Hf₀.₅Zr₀.₅O₂:Nb,N (antipolar Pbca, Nb = 12.5% of cations, N = 6.25% of anions), stress-free, one quasi-random Hf14Zr14Nb4O60N4 cell
functional: PBEsol
remark: not checked against measurements
calculated E_g (counting any defect levels): 2.5 eV

antipolar orthorhombic (Pbca) Hf₀.₅Zr₀.₅O₂ doped with 6.25 cat.% Gd, charge-compensated by oxygen vacancies on 1.56% of the O sites, clamped to the polar phase's (001) plane at -1% biaxial strain, in its own lowest orientation, one quasi-random Hf15Zr15Gd2O63 cell
functional: HSE06 on r2SCAN+rVV10 geometries
remark: not checked against measurements; 4f levels left out
highest occupied state relative to that of the polar Pca2_1 film (anion alignment): -0.09 eV
CBO with respect to the polar Pca21 film, aligned at the anions: 0.04 eV

m-ZrO₂(-111) hydroxylated with 4.5 bridging OH nm⁻², reaction O-[C3H9Si]* + Zr(NMe2)4 → O-Zr(NMe2)3* + [C3H9Si]NMe2 (Zr(NMe2)4 = tetrakis(dimethylamido)zirconium) at a full inhibitor layer of (dimethylamino)trimethylsilane (bound by SiMe3(NMe2) + H* → SiC3H9* + C2H7N; 3.0 per nm²), less one molecule per cell,, 1.33 nm² cell
functional: HSE06-D3(BJ)//r2SCAN+rVV10
remark: not checked against measurements; the top may be a constrained point on the way into the layer
saddle-point energy relative to the isolated reactants: 0.28 eV

MoSi2-type CuHf₂ (space group I4/mmm)
functional: RPBE + Boltzmann transport with electron-phonon scattering
remark: the same calculation in r2SCAN missed its lab check
electrical resistivity due to phonon scattering at 295 K, current along a: 25.9 uOhm cm
electrical resistivity due to phonon scattering at 295 K, current along c: 35.9 uOhm cm
295 K lattice-scattering resistivity ρ_ph (harmonic mean over the three principal axes): 28.5 uOhm cm
carrier mean free path of the electrons at 295 K, as the ρλ product over the electron-phonon resistivity: 6.73 nm

reaction CHC(C)O* + O* → CC(C)O* + OH* on the Mo(321) surface
functional: harmonic transition-state theory on optB88-vdW//rev-vdW-DF2
remark: the same calculation in rev-vdW-DF2 missed its lab check on barriers
log10 of the forward rate constant in s⁻¹ at 200 °C, per site at unit coverages: -6.5
log10 of the forward rate constant in s⁻¹ at 300 °C, per site at unit coverages: -3.0
log10 of the forward rate constant in s⁻¹ at 400 °C, per site at unit coverages: -0.6
log10 of the reverse rate coefficient in s⁻¹ per surface site at 300 °C, for unit coverages of the reacting species: 3.5

zinc-blende Ge₀.₅Si₀.₅ (space group F-43m), lithium replacing germanium
functional: HSE06
d_NN(Li–Si) at q = +1: 2.40 Å
Li dopant offset from the lattice site at q = +1: 0.88 Å
d_NN(Li–Si) at q = 0: 2.40 Å
Li dopant offset from the lattice site at q = 0: 0.34 Å
d_NN(Li–Ge) at q = -1: 2.52 Å
Li dopant offset from the lattice site at q = -1: 2.24 Å

SiCl₃N(CH₃)₂ on Si-terminated CoSi₂(111)
functional: optB88-vdW//rev-vdW-DF2
remark: the same calculation in rev-vdW-DF2 missed its lab check
adsorption energy ΔE_ads (exothermic negative): -0.77 eV
formation energy against CH₄(g), NH₃(g), SiH₄(g), HCl(g) and H₂(g): -1.99 eV

gas-phase reaction Al(N(CH3)2)2Cp → Al(CH3NCH2)Cp + HN(CH3)2
functional: transition-state theory on CCSD(T)//PBE0-D3(BJ) with Lindemann falloff
remark: the same calculation in ωB97M-V missed its lab check on main-group rates; the saddle lies below the separated products
log10 of the rate coefficient in s⁻¹ at 300 °C with N₂ as bath gas at 100 Pa: -7.1

clean (010) facet of NiSi (space group No. 62, Pnma setting, b shortest), etch step CHF3(g) → CHF2 (on 1 Si) + F (on 1 Si) (CHF3 breaking its C-F bond), 1.13 nm² cell
functional: rev-vdW-DF2//r2SCAN+rVV10
remark: not checked against measurements; the surface is metastable, as it has a lower form
adsorption energy E_ads prior to reaction, with negative values for exothermic adsorption: -0.17 eV
reaction energy relative to the separated reactants: -2.17 eV

zirconium (Zr) (space group P6₃/mmc), glide on (10-10) with slip vector 1/3[-12-10], under 2% tensile biaxial strain in the plane
functional: PBEsol on r2SCAN geometries
remark: not checked against measurements
unstable stacking fault energy γ_usf with relaxation only normal to the slip plane: 288 mJ/m²

a-HfO₂ (6.7 OH/nm²), C atom (bonded to 3 F and C) of intact adsorbed CF3COOH, coverage 0.84 per nm²
functional: r2SCAN+rVV10
remark: one small patch, and a learned potential made the glass; at best metastable, as a reacted form is lower; a bond of the surface opens
carbon–fluorine bond length: 1.34 Å
d(C–C): 1.54 Å
vertical position with respect to the top non-H surface atom prior to adsorption: 0.6 Å

indium gallium zinc oxide (ZnInGaO₄) (space group R3m), zirconium replacing gallium, ordered model, charge +1, no free-carrier scattering, averaged over directions
functional: HSE06 (partly with r2SCAN force constants) + T-matrix and Boltzmann transport
remark: the same calculation in r2SCAN missed its lab check on dopants that give free carriers; the defect's scattering is probably a little low; the real, disordered material conducts heat much less well
n_defect for a 10% reduction in κ_L at 300 K: 2.3e+20 per cm³

F in place of one Si atom 4.2 Å below the Si-terminated TaSi2(10-12) surface
functional: r2SCAN+rVV10 on rescaled rev-vdW-DF2 geometries
remark: the same calculation in rev-vdW-DF2 missed its lab check on pure metals
substitution energy of F for Si (F referenced to gas-phase HF minus ½ H₂, Si to solid Si): 3.02 eV

a-Ga₂O₃:O_i, charge -2, as an oxide ion, with O bonded to Ga at 1.81 Å, Ga at 1.89 Å, Ga at 2.03 Å
functional: r2SCAN
remark: a learned potential made the glass
highest harmonic vibrational frequency of the defect atoms (host fixed): 757 cm^-1
Bader partial charge on that oxygen: -1.33 e

ScRuSi (space group Pnma), averaged over orientations, single crystal with fully diffuse surfaces
functional: RPBE + a Boltzmann size-effect model
remark: not checked against measurements; its bulk resistivity comes from a calculation that missed its lab check
resistivity of a 5 nm wide square wire at 295 K: 118 uOhm cm
resistivity of a 10 nm wide square wire at 295 K: 101 uOhm cm
resistivity of a 20 nm wide square wire at 295 K: 93.5 uOhm cm
resistivity of a 50 nm wide square wire at 295 K: 89.1 uOhm cm

gas-phase reaction Ru(cymene) + Si(OH)(NH2)3 → RuH(OSi(NH2)3)(cymene), second reactant: a molecular model of a silanol on nitride; surface modeled: silicon nitride; cymene: p-cymene
functional: PW6B95-D3(BJ)//ωB97X-D3(BJ) (ωB97X-V for some structures)
remark: not checked against measurements; another of the model's groups binds in the highest saddle, which may lie too low
ΔH‡(298 K) relative to separated reactants on the singlet surface: -85.2 kJ mol⁻¹

PhEt adsorbed on α-cristobalite SiO2(101) with 4.9 single silanols per nm², coverage 0.61 per nm², intact
functional: r2SCAN+rVV10
total Bader charge summed over the adsorbate atoms, net of nuclear charge: 0.05 e
adsorption-induced vacuum level shift: -0.26 eV

gas-phase reaction Cu(thd)2 + H2 → CuH(thd) + Hthd, thd: 2,2,6,6-tetramethyl-3,5-heptanedionato
functional: r2SCAN-D4//PBE0-D3(BJ)
remark: not checked against measurements; the saddle lies below the separated products; oxidative addition wasn't searched
ΔH‡ (298 K), one step, relative to separated reactants: 116.6 kJ mol⁻¹

gaseous RhCp(PH3), name: (cyclopentadienyl)(phosphine)rhodium
functional: PBE0-D3(BJ)//ωB97X-D3(BJ)
remark: the singlet is spin-contaminated, so the true gap may differ much; a ground state's spin is unsure
relative electronic energy of the singlet (triplet = 0): 0.14 eV

monoclinic P21/c HfO₂ with 3.12% Sn substitution on the cation sublattice and 1.56% uncompensated vacancies on the O sublattice, stress-free, one quasi-random Hf31SnO63 cell
functional: PBEsol
remark: not checked against measurements
direction-averaged clamped-strain static permittivity: 19.0
average high-frequency dielectric constant ε_∞: 5.09
minimum principal static dielectric constant (clamped, constant strain): 15.7
second-largest principal static permittivity at constant strain: 19.8
highest principal static relative permittivity at constant strain: 21.5

reaction MnCl(CO)₂⁺(g) → Mn(CO)₂(g) + Cl⁺(g)
functional: ωB97M-V//ωB97X-D3(BJ)
remark: not checked against measurements
0 K dissociation energy: 10.58 eV

nickel disilicide (NiSi₂) (space group Fm-3m), off-center substitutional H at the Si site
functional: r2SCAN + defect scattering theory
remark: not checked against measurements; the real crystal may never be dilute in its defects
dilute-limit defect resistivity per at.%: 11.7 μΩ cm per at.%

H-covered Si(001)-2×1 with unrebonded SB steps, reaction GeH2(g) + H* → GeH3* (insertion in a surface bond) at a surface Si atom at a step's edge, 4.73 nm² cell
functional: RPBE//r2SCAN+rVV10
remark: not checked against measurements
forward reaction barrier from the adsorbed state: 0.32 eV
energy of the transition state above the separated reactants: 0.03 eV
reverse activation energy: 1.37 eV

a-Ta₂O₅ (4.7 OH/nm²), reaction [C6H6N]* + MoCl5 → Cl* + [C6H6N]MoCl4 at a full inhibitor layer of aniline (bound by aniline + OH* → C6H6N* + H2O; 3.9 per nm²), less one molecule per cell,, 1.27 nm² cell, gas at 10 Pa
functional: transition-state theory on r2SCAN+rVV10
remark: not checked against measurements; an unconfirmed saddle; in the adsorbed product the ligand only bridges to the surface; one patch of a glass that a learned potential made; the adsorbed precursor is ionized, so this holds only at about one per cell; the separated products may be too high; the slab has a lower form; with estimated vibrations
log10 of the site-normalised net rate (s⁻¹) at 250 °C, parallel reactions not considered: 3.9
log10 of the site-normalised net rate (s⁻¹) at 400 °C, parallel reactions not considered: 3.2
log10 of the site-normalised net rate (s⁻¹) at 550 °C, parallel reactions not considered: 2.5

the gas-phase dissociative electron attachment e⁻ + TiCp2Cl → TiCpCl⁻ + Cp
functional: ωB97M-V//ωB97X-D3(BJ)
remark: not checked against measurements; a ground state's spin is unsure
thermodynamic threshold (T = 0 K): 3.09 eV

isolated neutral Cu–Ag atom pair, lowest electronic state found, relative to the separate atoms
functional: scalar-relativistic PBE0
remark: not checked against measurements
two-body interaction energy at 1.3 Å separation: 37.09 eV
two-body interaction energy at 1.4 Å separation: 22.97 eV
two-body interaction energy at 1.5 Å separation: 13.88 eV
two-body interaction energy at 1.6 Å separation: 8.019 eV
two-body interaction energy at 1.8 Å separation: 1.831 eV
two-body interaction energy at 2 Å separation: -0.649 eV

KZrS2 (space group R-3m), r2SCAN structure
functional: r2SCAN + spin-orbit coupling + Boltzmann transport with a constant mean free path
remark: not checked against measurements; the lattice has imaginary phonons at 295 K in one or more functionals
transverse orbital magnetoresistance Δρ/ρ at Bλ = 100 T nm (averaged over three axes): 0.28 %
transverse orbital magnetoresistance Δρ/ρ at Bλ = 1000 T nm (averaged over three axes): 19 %
orbital Δρ/ρ (B ∥ I, three-axis average, Bℓ = 100 T nm): 0.087 %
orbital Δρ/ρ (B ∥ I, three-axis average, Bℓ = 1000 T nm): 6.4 %

t-phase ZrO₂ (P42/nmc) with 6.25% La (cation-site basis) and 1.56% compensating O vacancies (O-site basis), clamped to the polar phase's (111) plane at 0% biaxial strain, in its own lowest orientation, one quasi-random Zr30La2O63 cell
functional: r2SCAN+rVV10
ρ: 6.063 g/cc
ω_eff of the polar phonons: 204 cm^-1

bixbyite In2O3 (space group Ia-3), C on O's site next to C on O's site, in its lowest form at each charge
functional: r2SCAN
remark: not checked against measurements
lowest principal value of the defect elastic dipole, q = +4, Fermi energy at the valence-band maximum (expansion positive): 22.3 eV
elastic dipole P_mid (intermediate eigenvalue, positive for outward expansion of the crystal), charge +4, E_F = VBM: 23.9 eV
elastic dipole tensor, max. principal value (q = +4, E_F at VBM, > 0 for expansion): 26.5 eV

gas-phase reaction GeMe3(NHtBu) → GeMe3 + NHtBu
functional: a collision-limit estimate on r2SCAN-D4//PBE0-D3(BJ)
remark: not checked against measurements
log10 of the upper limit to the high-pressure-limit rate constant (s⁻¹) at 200 °C: -14.9
log10 of the upper limit to the high-pressure-limit rate constant (s⁻¹) at 300 °C: -8.8
log10 of the upper limit to the high-pressure-limit rate constant (s⁻¹) at 400 °C: -4.6

gaseous InMe2(O2CH), name: (formato)dimethylindium
functional: ωB97M-V//ωB97X-D3(BJ)
proportion of In 5p character in the extra electron's orbital at the rearranged anion geometry: 43 %
proportion of In 5s character in the extra electron's orbital at the rearranged anion geometry: 25 %
proportion of C 2p character in the extra electron's orbital at the rearranged anion geometry: 14 %
proportion of H 1s character in the extra electron's orbital at the rearranged anion geometry: 4 %
portion of the attached electron's MO in the rearranged anion not spanned by the occupied free-atom shells: 8 %
root-mean-square radius of the orbital occupied by the excess electron in the rearranged anion: 2.1 Å

dissociation step *CCCCC → *CCC + *C2 on the (211) facet of Ir
functional: harmonic transition-state theory on optB88-vdW//rev-vdW-DF2
remark: the same calculation in rev-vdW-DF2 missed its lab check on barriers
base-10 logarithm of the forward reaction rate constant in s⁻¹ at 200 °C: -1.0
base-10 logarithm of the forward reaction rate constant in s⁻¹ at 300 °C: 1.4
base-10 logarithm of the forward reaction rate constant in s⁻¹ at 400 °C: 3.0
log10 of the reverse rate coefficient in s⁻¹ per surface site at 300 °C, for unit coverages of the reacting species: -1.4